Computed values

ZrAt2Cl [Cmcm, orthorhombic]
functional: HSE06
calculated Eg: 0.0 eV

Li3N12H36AsSe4 [I-43m, cubic]
functional: HSE06
calculated Eg: 3.0 eV

TlAgInCl6 [C2]
functional: HSE06
calculated Eg: 1.1 eV

Fe9Rh3B4 [Pm]
functional: r2SCAN
shortest Fe–B distance: 2.09 angstrom
shortest Rh–B distance: 2.11 angstrom

NiCo3Sc2 [R-3m, rhombohedral]
functional: r²SCAN with spin–orbit coupling
magnetic polarization J (spin only): 0.45 T

LaPd8Al4 [I4/mmm]
functional: r2SCAN
average volume per atom: 16 Å^3/atom

PuSc2Br6 [C2/m, monoclinic]
functional: r²SCAN+rVV10 shifted to the HSE06 gap
calculated blueshift of the absorption onset from the bandgap: 0.07 eV
absorption threshold for vertical transitions at α = 10 μm⁻¹: 1.30 eV
absorption coefficient at 589 nm from direct transitions: 31 per μm
photovoltaic efficiency limit of a 0.5 μm film from direct optical transitions: 17.3 %

MnPt5Bi [P4/mmm]
functional: r2SCAN
Bi quadrupolar coupling constant CQ (absolute value): 140 MHz
highest nuclear quadrupole resonance frequency of bismuth: 23.4 MHz

ZrPt4 [Imma]
functional: r2SCAN
ħω_p (intraband, unscreened): 3.64 eV
lowest bare plasma energy over all polarisations: 2.76 eV
position of the lowest plasmon resonance: 12.02 eV
solar absorptance of an opaque sample: 40 %
daylight transmittance of a 10 nm film: 15 %
width of the photon-energy range with hyperbolic dispersion: 0.00 eV

Na2LiVF6 [P21/c]
functional: r²SCAN+U
calculated smallest direct gap: 1.86 eV

C12H6N4O2Zn [Pc, monoclinic]
functional: r²SCAN+rVV10 shifted to the HSE06 gap
n∞: 1.92
ion-clamped dielectric constant: 3.70
n(589 nm): 2.03
Δn(λ → ∞): 0.641
Δn at 589 nm: 0.795
Abbe number (νd): 10

VMg14CaO16 [P4/mmm, tetragonal]
functional: r²SCAN+U shifted to the HSE06 gap
n∞: 1.75
ion-clamped dielectric constant: 3.05
n(589 nm): 1.77
Δn(λ → ∞): 0.012
Δn at 589 nm: 0.014
Abbe number (νd): 54

InZn4Rh5 [P4/mmm, tetragonal]
functional: r2SCAN
maximum ρλ over the transport axes: 14.0 ×10⁻¹⁶ Ω m²

W2VB4 [Immm, orthorhombic]
functional: r2SCAN
average volume per atom: 9 Å^3/atom

CaSbF5 [C2/c]
functional: r2SCAN
number of 5s electrons per antimony atom in filled states: 1.7
occupied Sb 5s band centre relative to the VBM: -4.84 eV
number of 5p electrons per antimony atom in filled states: 1.1
occupied Sb 5p band centre relative to the VBM: -3.77 eV
number of 2p electrons per fluorine atom in filled states: 5.7
occupied F 2p band centre relative to the VBM: -2.90 eV

Mo2WCl12 [P-31m, trigonal]
functional: r²SCAN with spin–orbit coupling
orbital magnetic moment of molybdenum with spins along c: -0.053 μ_B
orbital moment μL of Mo with magnetisation parallel to [1 −1 0]: -0.050 μ_B